gas-phase reaction Ge(OiPr)2 → GeH(OiPr) + Me2CO
functional: transition-state theory on PBE0-D3(BJ)
remark: not checked against measurements; the saddle lies below the separated products
log10 of the high-pressure rate constant in s⁻¹ (200 °C): -0.5
log10 of the high-pressure rate constant in s⁻¹ (300 °C): 2.0
log10 of the high-pressure rate constant in s⁻¹ (400 °C): 3.7

gas-phase reaction GaH2(vinyl) → GaH + C2H4
functional: transition-state theory on CCSD(T)//PBE0-D3(BJ)
remark: not checked against measurements
log10 of the high-pressure rate constant in s⁻¹ (200 °C): -14.7
log10 of the high-pressure rate constant in s⁻¹ (300 °C): -9.8
log10 of the high-pressure rate constant in s⁻¹ (400 °C): -6.3

the gas-phase reaction TeH(NEt2) → TeH(NHEt) + C2H4
functional: transition-state theory on r2SCAN-D4//PBE0-D3(BJ)
remark: not checked against measurements
log10 of the high-pressure rate constant in s⁻¹ (200 °C): -12.1
log10 of the high-pressure rate constant in s⁻¹ (300 °C): -7.6
log10 of the high-pressure rate constant in s⁻¹ (400 °C): -4.4

gas-phase reaction AlH2Et → AlH + C2H6
functional: transition-state theory on PBE0-D3(BJ)
remark: not checked against measurements
log10 of the high-pressure rate constant in s⁻¹ (200 °C): -12.8
log10 of the high-pressure rate constant in s⁻¹ (300 °C): -8.4
log10 of the high-pressure rate constant in s⁻¹ (400 °C): -5.2

gas-phase reaction AsH2Cl → AsH + HCl
functional: transition-state theory on CCSD(T)//PBE0-D3(BJ)
remark: not checked against measurements; the products need a change of spin
log10 of the high-pressure rate constant in s⁻¹ (200 °C): -11.8
log10 of the high-pressure rate constant in s⁻¹ (300 °C): -7.3
log10 of the high-pressure rate constant in s⁻¹ (400 °C): -4.1

the gas-phase reaction AlCl2(NEtMe) → AlCl2(NHMe) + C2H4
functional: transition-state theory on PBE0-D3(BJ)
remark: not checked against measurements
log10 of the high-pressure rate constant in s⁻¹ (200 °C): -20.2
log10 of the high-pressure rate constant in s⁻¹ (300 °C): -14.4
log10 of the high-pressure rate constant in s⁻¹ (400 °C): -10.2

the gas-phase reaction Ti(OMe)3(OiPr) → Ti(OH)(OMe)3 + propene
functional: transition-state theory on r2SCAN-D4//PBE0-D3(BJ)
remark: not checked against measurements
log10 of the high-pressure rate constant in s⁻¹ (200 °C): -12.3
log10 of the high-pressure rate constant in s⁻¹ (300 °C): -7.8
log10 of the high-pressure rate constant in s⁻¹ (400 °C): -4.6

gas-phase reaction SiMe3(StBu) → SiMe3(SH) + Me2C=CH2
functional: transition-state theory on ωB97M-V//PBE0-D3(BJ)
remark: not checked against measurements
log10 of the high-pressure rate constant in s⁻¹ (200 °C): -11.8
log10 of the high-pressure rate constant in s⁻¹ (300 °C): -7.3
log10 of the high-pressure rate constant in s⁻¹ (400 °C): -4.1

gas-phase reaction Zr(NMe2)4 → ZrH(NMe2)3 + MeN=CH2
functional: transition-state theory on ωB97M(2)//PBE0-D3(BJ)
remark: not checked against measurements; the saddle lies below the separated products
log10 of the high-pressure rate constant in s⁻¹ (200 °C): -6.1
log10 of the high-pressure rate constant in s⁻¹ (300 °C): -2.7
log10 of the high-pressure rate constant in s⁻¹ (400 °C): -0.3

gas-phase reaction PtHMe(cod) → Pt(cod) + CH4, cod: 1,5-cyclooctadiene
functional: transition-state theory on ωB97M-V//PBE0-D3(BJ)
remark: not checked against measurements; the saddle lies below the separated products
log10 of the high-pressure rate constant in s⁻¹ (200 °C): -0.8
log10 of the high-pressure rate constant in s⁻¹ (300 °C): 2.3
log10 of the high-pressure rate constant in s⁻¹ (400 °C): 4.5

the gas-phase reaction B(OMe)3 → BH(OMe)2 + HCHO
functional: transition-state theory on PBE0-D3(BJ)
remark: not checked against measurements
log10 of the high-pressure rate constant in s⁻¹ (200 °C): -20.2
log10 of the high-pressure rate constant in s⁻¹ (300 °C): -14.2
log10 of the high-pressure rate constant in s⁻¹ (400 °C): -10.0

gas-phase reaction Te(OtBu)2 → Te(OH)(OtBu) + Me2C=CH2
functional: transition-state theory on r2SCAN-D4//PBE0-D3(BJ)
remark: not checked against measurements
log10 of the high-pressure rate constant in s⁻¹ (200 °C): -6.6
log10 of the high-pressure rate constant in s⁻¹ (300 °C): -2.9
log10 of the high-pressure rate constant in s⁻¹ (400 °C): -0.4